DFT results

| Compound | Functional | Remark | Energy change for attachment to the step from the lower terrace, relative to the terrace site [eV] |
|---|---|---|---|
| a single Ir adatom at a B step (with a triangular microfacet), with Al in every second site of its edge, of Ir(111) | r²SCAN+rVV10 | the adatom is metastable, as it's lower once it enters or rearranges the surface; the added element's arrangement is assumed | -1.091 |
| lone copper adatom at an A step on Cu(111) whose edge has indium in every second site | RPBE | the adatom is metastable, as it's lower once it enters or rearranges the surface; the added element's arrangement is assumed | -0.531 |
| Rh/Rh(111), single adatom at a B-type step with alternating Rh and W edge atoms | RPBE | the added element's arrangement is assumed | -1.157 |